First-principles data

compound & space group & case & method & result \\
\hline
Ag3Cu3Sn2 & Pm & -1.6% uniaxial strain along [001] & PET-OMat-S (machine-learned potential) & energy difference ΔE with respect to the unstrained lattice 0.630 meV/atom; applied uniaxial stress (σ > 0 for tension) -0.765 GPa \\
TiSi2O6 & C222 & -1% isotropic strain within the (001) plane & rigid-ion Morse (force field) & energy difference ΔE with respect to the unstrained lattice 1.156 meV/atom; average in-plane stress (tensile positive) -1.196 GPa \\
Al4PAs2Sb & Pm & +2.4% axial strain along [001] at fixed cross-section & MACE-MPA-0 (machine-learned potential) & energy difference ΔE with respect to the unstrained lattice 5.248 meV/atom; applied uniaxial stress (σ > 0 for tension) 2.859 GPa \\
demicheleite-(Br) (BiSBr) & - & +2.4% axial strain along [001] at fixed cross-section & PBE+D3(BJ) & energy difference ΔE with respect to the unstrained lattice 1.097 meV/atom; applied uniaxial stress (σ > 0 for tension) 0.638 GPa \\
ordered Si0.5Ge0.5 & P3m1 & uniaxial strain ε = -0.75% along [0001] & PW91 & energy difference ΔE with respect to the unstrained lattice 0.680 meV/atom; applied uniaxial stress (σ > 0 for tension) -1.315 GPa \\
cubic spinel ZnIn2O4 & - & uniaxial strain ε = -2.4% along [001] & PET-MAD-S 1.6 (machine-learned potential) & energy difference ΔE with respect to the unstrained lattice 2.889 meV/atom; applied uniaxial stress (σ > 0 for tension) -2.912 GPa \\
CdI2-type HfS2 & - & applied [1-100]–[0001] shear of +1.5% & PBE+D3(BJ) & energy difference ΔE with respect to the unstrained lattice 0.185 meV/atom; shear stress 0.188 GPa \\
TaIrS4 & Pmn21 & -0.8% biaxial strain in the (001) plane & PBE+D3(BJ) & energy difference ΔE with respect to the unstrained lattice 1.726 meV/atom; average in-plane stress (tensile positive) -1.776 GPa \\
La2LuAlO6 & C2/m & +1.6% axial strain along [001] at fixed cross-section & MACE-MPA-0+D3(BJ) (machine-learned potential) & energy difference ΔE with respect to the unstrained lattice 3.390 meV/atom; applied uniaxial stress (σ > 0 for tension) 5.324 GPa \\
GeSi3O8 & P2/m & +2% biaxial strain in the (001) plane, other dimensions held & rigid-ion Morse (force field) & energy difference ΔE with respect to the unstrained lattice 15.28 meV/atom; average in-plane stress (tensile positive) 13.65 GPa \\
Mg4Zn3O7 & R-3m & +0.75% uniaxial strain along [0001] & rigid-ion Morse (force field) & energy difference ΔE with respect to the unstrained lattice 0.457 meV/atom; applied uniaxial stress (σ > 0 for tension) 2.103 GPa \\
ilmenite-type MgGeO3 & R-3 & +1.5% axial strain along [11-20] at fixed cross-section & LDA & energy difference ΔE with respect to the unstrained lattice 2.252 meV/atom; applied uniaxial stress (σ > 0 for tension) 5.549 GPa \\
ordered In0.5Ga0.5Sb & P3m1 & uniaxial strain ε = +3% along [1-100] & RPBE+D3 & energy difference ΔE with respect to the unstrained lattice 5.430 meV/atom; applied uniaxial stress (σ > 0 for tension) 1.827 GPa \\
Ir2Pd & I4/mmm & -4.5% uniaxial strain along [001] & PET-MAD-S 1.6 (machine-learned potential) & energy difference ΔE with respect to the unstrained lattice 25.51 meV/atom; applied uniaxial stress (σ > 0 for tension) -12.14 GPa \\
WMoSi4 & P2 & +1.5% biaxial strain in the (100) plane, other dimensions held & PBEsol & energy difference ΔE with respect to the unstrained lattice 10.27 meV/atom; average in-plane stress (tensile positive) 8.049 GPa \\
ordered Sn0.1Ge0.2Si0.7 & R3m & +1.5% isotropic strain within the (0001) plane & PBE & energy difference ΔE with respect to the unstrained lattice 5.286 meV/atom; average in-plane stress (tensile positive) 2.505 GPa \\
Y4HfZrO10 & Amm2 & +2.25% isotropic strain within the (100) plane & SevenNet-0 (machine-learned potential) & energy difference ΔE with respect to the unstrained lattice 13.00 meV/atom; average in-plane stress (tensile positive) 5.670 GPa \\
Co2HfSi2 & I4/mmm & -3% isotropic strain within the (001) plane & MACE-MPA-0 (machine-learned potential) & energy difference ΔE with respect to the unstrained lattice 21.05 meV/atom; average in-plane stress (tensile positive) -8.747 GPa \\
Na5LiS6 & Amm2 & -1.5% biaxial strain in the (001) plane & PET-OMat-S (machine-learned potential) & energy difference ΔE with respect to the unstrained lattice 1.592 meV/atom; average in-plane stress (tensile positive) -0.806 GPa \\
cubic LaAlO3 & - & +1.6% (001) biaxial strain, out-of-plane dimension fixed & PET-MAD-S 1.6 (machine-learned potential) & energy difference ΔE with respect to the unstrained lattice 7.629 meV/atom; average in-plane stress (tensile positive) 6.792 GPa \\
SnSSe & P2/m & uniaxial strain ε = +1% along [001] & SevenNet-l3i5+D3(BJ) (machine-learned potential) & energy difference ΔE with respect to the unstrained lattice 0.584 meV/atom; applied uniaxial stress (σ > 0 for tension) 0.759 GPa \\
ordered Sn0.5Ge0.5Te & Pmn2_1 & -0.8% isotropic strain within the (010) plane & rVV10 & energy difference ΔE with respect to the unstrained lattice 0.992 meV/atom; average in-plane stress (tensile positive) -0.565 GPa \\
AgIn & P3m1 & +0.8% biaxial strain in the (0001) plane & MACE-MPA-0 (machine-learned potential) & energy difference ΔE with respect to the unstrained lattice 0.446 meV/atom; average in-plane stress (tensile positive) 0.404 GPa \\
GeSi6C & Pm & +3% biaxial strain in the (010) plane, other dimensions held & PET-OMat-S (machine-learned potential) & energy difference ΔE with respect to the unstrained lattice 22.75 meV/atom; average in-plane stress (tensile positive) 6.364 GPa \\